First-principles data

Task: estimate the optB86b-vdW result for the Th-Bi compound ThBi in P4/nmm.
Answer: V/N 33 A^3/atom

Task: estimate the HSE06 result for In3AlAs4 in Amm2.
Answer: V/N 27 A^3/atom

Q: What does r2SCAN give for KAg₃Zn₂Cl₈ (potassium silver zinc chloride) in P2₁/m?
A: The V/N is 26 A^3/atom.

Q: What does r2SCAN give for InTi4N5 in R-3m?
A: The V/N is 10 A^3/atom.